{"formula": "the reaction Ni(iPr-amd)2* → Ni(CH3CH(CH3)NC(CH2)NCH(CH3)CH3)(iPr-amd)* + H* on Ni/Si-terminated NiSi(111) precovered with 3.9 I per nm²", "case": "1.54 nm² cell, iPr-amd: N,N'-diisopropylacetamidinate", "xc": "r²SCAN+rVV10//rev-vdW-DF2", "remark": "the same calculation in rev-vdW-DF2 missed its lab check on clean surfaces' barriers; the barrier may be too high, as the path starts above the reactants' lowest state; it binds differently on the clean surface", "TS energy shift, covered minus clean surface, gas-referenced [eV]": 2.92}